Computed values

SrBiAsS6 in P312 / HSE06 hybrid DFT / density 4.057 g/cm^3 / mean nearest-neighbour (NN) spacing 2.452 angstrom / lattice parameter a 6.382 angstrom / unit cell dimension c 6.543 angstrom / average distance from Bi to its 6 nearest neighbors 2.594 angstrom / average distance from As to its 6 nearest neighbors 2.349 angstrom
OsFeP2 in Pmc21 / r2SCAN meta-GGA / density 10.30 g/cm^3 / mean nearest-neighbour (NN) spacing 2.198 angstrom / lattice parameter a 3.096 angstrom / cell length b 6.003 angstrom / unit cell dimension c 5.343 angstrom / average distance from Os to its 6 nearest neighbors 2.442 angstrom
Fe3CoPtNi5 in Pm / GGA-PBEsol / density 10.58 g/cm^3 / mean nearest-neighbour (NN) spacing 2.445 angstrom / lattice parameter a 6.124 angstrom / cell length b 2.529 angstrom / unit cell dimension c 7.545 angstrom / lattice angle β of the conventional cell 106.2 deg
MgCdB4 in Pmmm / r2SCAN meta-GGA / density 4.822 g/cm^3 / mean nearest-neighbour (NN) spacing 2.040 angstrom / average distance from Mg to its 12 nearest neighbors 2.572 angstrom / average distance from Cd to its 12 nearest neighbors 2.582 angstrom
Mo2Rh12SnGe in I4/mmm / r2SCAN meta-GGA / density 11.74 g/cm^3 / mean nearest-neighbour (NN) spacing 2.685 angstrom / lattice parameter a 5.447 angstrom / unit cell dimension c 15.43 angstrom / average distance from Sn to its 12 nearest neighbors 2.767 angstrom / average distance from Ge to its 12 nearest neighbors 2.746 angstrom
Pt6CuNi3Al6 in I4mm / r2SCAN meta-GGA / density 11.81 g/cm^3 / mean nearest-neighbour (NN) spacing 2.512 angstrom / lattice parameter a 5.519 angstrom / unit cell dimension c 14.52 angstrom / average distance from Cu to its 12 nearest neighbors 2.719 angstrom / average distance from Ni to its 12 nearest neighbors 2.701 angstrom
Ba2MgSn2 in C2/m / GGA-PBEsol / density 5.255 g/cm^3 / mean nearest-neighbour (NN) spacing 3.207 angstrom / lattice parameter a 12.29 angstrom / cell length b 5.175 angstrom / unit cell dimension c 12.23 angstrom / lattice angle β of the conventional cell 119.4 deg
VMo3B4 in Pm / r2SCAN meta-GGA / density 7.919 g/cm^3 / mean nearest-neighbour (NN) spacing 2.056 angstrom / lattice parameter a 4.473 angstrom / cell length b 3.054 angstrom / unit cell dimension c 5.865 angstrom / lattice angle β of the conventional cell 90.66 deg
Al5GaN2As4 in Cm / r2SCAN meta-GGA / density 4.034 g/cm^3 / mean nearest-neighbour (NN) spacing 2.132 angstrom / lattice parameter a 19.36 angstrom / cell length b 3.719 angstrom / unit cell dimension c 6.449 angstrom / lattice angle β of the conventional cell 109.3 deg
Cu2NiPd4 in C2/m / r2SCAN meta-GGA / density 10.73 g/cm^3 / mean nearest-neighbour (NN) spacing 2.563 angstrom / lattice parameter a 8.585 angstrom / cell length b 3.855 angstrom / unit cell dimension c 5.748 angstrom / lattice angle β of the conventional cell 95.62 deg
K2CdGeSeS3 in Cm / HSE06 hybrid DFT / density 3.493 g/cm^3 / mean nearest-neighbour (NN) spacing 2.550 angstrom / lattice parameter a 6.687 angstrom / cell length b 11.22 angstrom / unit cell dimension c 6.446 angstrom / lattice angle β of the conventional cell 120.5 deg
Sc4Hf4Bi3As in I4mm / r2SCAN meta-GGA / density 9.602 g/cm^3 / mean nearest-neighbour (NN) spacing 2.931 angstrom / lattice parameter a 5.948 angstrom / unit cell dimension c 15.60 angstrom / average distance from Bi to its 9 nearest neighbors 3.041 angstrom / average distance from As to its 9 nearest neighbors 2.949 angstrom
Ag3CdHg2P3S12 in C2 / r2SCAN meta-GGA / density 4.246 g/cm^3 / mean nearest-neighbour (NN) spacing 2.191 angstrom / lattice parameter a 18.89 angstrom / cell length b 9.602 angstrom / unit cell dimension c 5.976 angstrom / lattice angle β of the conventional cell 108.4 deg
ZrTi3Se8 in P2/m / r2SCAN+D3(BJ) / density 5.272 g/cm^3 / mean nearest-neighbour (NN) spacing 2.567 angstrom / lattice parameter a 6.062 angstrom / cell length b 7.216 angstrom / unit cell dimension c 6.240 angstrom / lattice angle β of the conventional cell 90.08 deg
Rb2Na2Mg3CdBi4 in Fmm2 / r2SCAN meta-GGA / density 5.046 g/cm^3 / mean nearest-neighbour (NN) spacing 3.165 angstrom / lattice parameter a 9.591 angstrom / cell length b 9.612 angstrom / unit cell dimension c 17.68 angstrom / average distance from Mg to its 4 nearest neighbors 2.990 angstrom
normal spinel magnesium orthostannate / HSE06 hybrid DFT / density 4.891 g/cm^3 / mean nearest-neighbour (NN) spacing 1.996 angstrom / lattice parameter a 8.565 angstrom / average distance from Sn to its 4 nearest neighbors 1.963 angstrom; vs measured: density 4.864 g/cm³ (spinel, X-ray density), a = 8.6 Å (H1_1 (spinel type), diffraction)
Sr5Nb3VO15 in P3m1 / HSE06 hybrid DFT / density 5.398 g/cm^3 / mean nearest-neighbour (NN) spacing 2.026 angstrom / lattice parameter a 5.602 angstrom / unit cell dimension c 11.41 angstrom / average distance from Nb to its 3 nearest neighbors 1.889 angstrom / average distance from V to its 3 nearest neighbors 1.700 angstrom
Ag4Au4Sn in Imm2 / r2SCAN meta-GGA / density 13.69 g/cm^3 / mean nearest-neighbour (NN) spacing 2.898 angstrom / lattice parameter a 4.110 angstrom / cell length b 8.847 angstrom / unit cell dimension c 8.924 angstrom / average distance from Au to its 12 nearest neighbors 2.940 angstrom
Ti4Pt2SiGe3 in Amm2 / r2SCAN meta-GGA / density 8.890 g/cm^3 / mean nearest-neighbour (NN) spacing 2.486 angstrom / lattice parameter a 3.825 angstrom / cell length b 8.962 angstrom / unit cell dimension c 9.019 angstrom / average distance from Si to its 9 nearest neighbors 2.572 angstrom
LaAuAlGa5 in P4mm / r2SCAN meta-GGA / density 7.441 g/cm^3 / mean nearest-neighbour (NN) spacing 2.666 angstrom / lattice parameter a 4.531 angstrom / unit cell dimension c 7.734 angstrom / average distance from Ga to its 5 nearest neighbors 2.629 angstrom / average distance from Al to its 5 nearest neighbors 2.568 angstrom
Y4SeS3Te2 in C2 / HSE06 hybrid DFT / density 4.256 g/cm^3 / mean nearest-neighbour (NN) spacing 2.790 angstrom / lattice parameter a 6.856 angstrom / cell length b 13.48 angstrom / unit cell dimension c 6.856 angstrom / lattice angle β of the conventional cell 104.5 deg
HfTi3CN2 in P1 / r2SCAN meta-GGA / density 7.356 g/cm^3 / mean nearest-neighbour (NN) spacing 2.098 angstrom / lattice parameter a 5.880 angstrom / cell length b 5.939 angstrom / unit cell dimension c 6.093 angstrom / average distance from Hf to its 4 nearest neighbors 2.189 angstrom
Cu3NiAl4 in P4/mmm / r2SCAN meta-GGA / density 5.904 g/cm^3 / mean nearest-neighbour (NN) spacing 2.517 angstrom / lattice parameter a 5.842 angstrom / unit cell dimension c 2.945 angstrom / average distance from Cu to its 8 nearest neighbors 2.550 angstrom
FrRbK2Br2Cl2 in P2/m / r2SCAN meta-GGA / density 3.326 g/cm^3 / mean nearest-neighbour (NN) spacing 3.298 angstrom / lattice parameter a 8.285 angstrom / cell length b 4.733 angstrom / unit cell dimension c 8.356 angstrom / lattice angle β of the conventional cell 109.8 deg
La3Ni2N3SbP in Cmcm / r2SCAN meta-GGA / density 7.095 g/cm^3 / mean nearest-neighbour (NN) spacing 2.198 angstrom / lattice parameter a 5.714 angstrom / cell length b 22.07 angstrom / unit cell dimension c 5.411 angstrom / mean nearest-neighbour (NN) separation for phosphorus 1.707 angstrom
Sr2Cu3S5 in Immm / r2SCAN meta-GGA / density 4.302 g/cm^3 / mean nearest-neighbour (NN) spacing 2.445 angstrom / lattice parameter a 3.991 angstrom / cell length b 4.755 angstrom / unit cell dimension c 21.41 angstrom / average distance from S to its 2 nearest neighbors 2.322 angstrom
MoPd3Rh5 in Imm2 / r2SCAN meta-GGA / density 12.08 g/cm^3 / mean nearest-neighbour (NN) spacing 2.669 angstrom / lattice parameter a 3.826 angstrom / cell length b 8.187 angstrom / unit cell dimension c 8.163 angstrom / average distance from Pd to its 12 nearest neighbors 2.724 angstrom
Pb4Sn2Te3Se3 in C2/m / HSE06 hybrid DFT / density 7.500 g/cm^3 / mean nearest-neighbour (NN) spacing 3.108 angstrom / lattice parameter a 23.13 angstrom / cell length b 4.452 angstrom / unit cell dimension c 7.680 angstrom / lattice angle β of the conventional cell 109.3 deg
SnSb2TeSe3 in P1 / r2SCAN+rVV10 / density 6.013 g/cm^3 / mean nearest-neighbour (NN) spacing 2.883 angstrom / lattice parameter a 7.184 angstrom / cell length b 7.188 angstrom / unit cell dimension c 13.69 angstrom / average distance from Te to its 3 nearest neighbors 2.986 angstrom
AlGa3P2As2 in I4/mmm / GGA-PBEsol / density 5.312 g/cm^3 / mean nearest-neighbour (NN) spacing 2.569 angstrom / lattice parameter a 5.207 angstrom / unit cell dimension c 10.33 angstrom / average distance from Al to its 6 nearest neighbors 2.583 angstrom / average distance from Ga to its 6 nearest neighbors 2.601 angstrom
ZnPbSe2 in P4/mmm / r2SCAN meta-GGA / density 7.274 g/cm^3 / mean nearest-neighbour (NN) spacing 2.898 angstrom / average distance from Pb to its 6 nearest neighbors 2.907 angstrom / average distance from Zn to its 6 nearest neighbors 2.907 angstrom
PtSeS in P3m1 / r2SCAN+D3(BJ) / density 8.626 g/cm^3 / mean nearest-neighbour (NN) spacing 2.441 angstrom / average distance from S to its 3 nearest neighbors 2.419 angstrom / average distance from Se to its 3 nearest neighbors 2.484 angstrom